Calculated properties

r2SCAN meta-GGA gives Sc3SiSe2 [C2/c] a lattice parameter a of 6.745 Å, a length of lattice vector b of 11.59 Å and a lattice constant c of 6.686 Å.
r2SCAN meta-GGA gives substitutional hafnium on the ytterbium site (HfYb) in YbH2O2Cl [P2_1/m] (x_Hf = 25%) a lattice parameter a of 6.198 Å, a length of lattice vector b of 3.521 Å, a lattice constant c of 6.558 Å, a ⟨d⟩ from the doped site to its 6 NNs of 2.179 Å and a change in average atomic volume of -0.922 %.
r2SCAN meta-GGA gives substitutional manganese on the palladium site (MnPd) in Cu6PdPt [P4/mmm] (1-in-4 replacement) a lattice parameter a of 3.674 Å, a lattice constant c of 7.375 Å, a ⟨d⟩ from the doped site to its 12 NNs of 2.593 Å and a change in average atomic volume of 0.028 %.
HSE06 hybrid DFT predicts that AgPbTeF [P4/nmm] has a lattice parameter a of 4.279 Å, a lattice constant c of 9.941 Å, a crystallographic density D_x of 8.423 g cm⁻³, a mean distance to the closest neighbouring atom of 2.746 Å and a mean bond length at the Ag site for 8-fold coordination of 2.966 Å.
r2SCAN meta-GGA predicts that Bi2Sr3O [Cmcm] has a lattice parameter a of 3.873 Å, a length of lattice vector b of 25.81 Å, a lattice constant c of 7.473 Å, a crystallographic density D_x of 6.197 g cm⁻³, a mean distance to the closest neighbouring atom of 2.745 Å and a shortest interatomic contact of 2.320 Å.
r2SCAN meta-GGA gives substitutional magnesium on the cadmium site (MgCd) in sphalerite-type cadmium selenide (1-in-16 replacement) a lattice parameter a of 6.122 Å, a ⟨d⟩ from the doped site to its 4 NNs of 2.581 Å and a change in average atomic volume of -0.581 %.
r2SCAN meta-GGA predicts that WCoLaNaO6 [P2_1/m] has a lattice parameter a of 5.551 Å, a length of lattice vector b of 5.507 Å and a lattice constant c of 7.843 Å.
DFT (PBEsol) predicts that sodium diselenide [P6_3/mmc] has a lattice parameter a of 4.653 Å, a lattice constant c of 10.52 Å, a crystallographic density D_x of 3.435 g cm⁻³, a mean distance to the closest neighbouring atom of 2.724 Å and a ⟨d_NN⟩ for Se of 2.456 Å. As measured, it has a = 4.685, c = 10.53 Å (Li2O2 type, X-ray diffraction) and a density of 3.35 g/cm³ (Li2O2 type).
r2SCAN meta-GGA gives substitutional manganese on the cobalt site (MnCo) in CoFe2Ge [F-43m] (1-in-8 replacement) a lattice parameter a of 5.704 Å, a ⟨d⟩ from the doped site to its 8 NNs of 2.510 Å and a change in average atomic volume of 0.798 %.
r2SCAN meta-GGA predicts that NbTa2Hf3C6 [P-1] has a lattice parameter a of 3.212 Å, a length of lattice vector b of 5.581 Å and a lattice constant c of 8.496 Å.
r2SCAN meta-GGA gives Ca substituting for Sn in rock-salt SnSe [Fm-3m] (1 in 16) a lattice parameter a of 6.023 Å, a ⟨d⟩ from the doped site to its 6 NNs of 2.982 Å and a change in average atomic volume of 0.053 %.
r2SCAN meta-GGA gives CsKTeSe [P3m1] a lattice parameter a of 5.571 Å, a lattice constant c of 6.673 Å, a crystallographic density D_x of 3.504 g cm⁻³, a mean distance to the closest neighbouring atom of 3.090 Å and a ⟨d_NN⟩ for Te of 2.604 Å.
HSE06 hybrid DFT gives SnHfMg2O6 [R3] a lattice parameter a of 5.247 Å and a lattice constant c of 14.14 Å.
r2SCAN meta-GGA gives Ba substituting for La in La2PdCu3As4 [P-4m2] (1 in 8) a lattice parameter a of 4.378 Å, a lattice constant c of 9.849 Å, a ⟨d⟩ from the doped site to its 18 NNs of 3.387 Å and a change in average atomic volume of 0.945 %.
HSE06 hybrid DFT predicts that ZnMn3F8 [C222] (remark: not the ground state) has a lattice parameter a of 5.635 Å, a length of lattice vector b of 10.08 Å and a lattice constant c of 6.259 Å.
r2SCAN meta-GGA predicts that Nb3Si5C8 [P3m1] has a lattice parameter a of 3.184 Å and a lattice constant c of 21.59 Å.